DFT results

When GeSi11 (space group No. 8) is calculated with LDA, the computed max. energy gap near EF is 0.302 eV and the computed HOMO-LUMO gap is 0.302 eV.

We ran rev-vdW-DF2 on 2H-WTe2 (space group P63/mmc) (under +2.4% of biaxial strain in the (0001) plane) and found that its computed max. energy gap near EF is 0.620 eV and its computed HOMO-LUMO gap is 0.620 eV. Experiment gives WTe2 (1T', 6-layer polytype) a band gap of 0.06 eV (quantum spin Hall monolayer on bilayer graphene/6H-SiC, ARPES).